First-principles data

Crystal; Space group; Case; Theory; Intragrain lattice thermal conductivity along a for a grain size of 100 nm [W/m-K]; Single-grain lattice thermal conductivity κl (b axis, 100 nm grain) [W/m-K]; Intragrain lattice thermal conductivity along c for a grain size of 100 nm [W/m-K]
La2SiO4(CO3); No. 2; calculated at 300 K; DFT (r2SCAN); 2.1; 1.9; 1.7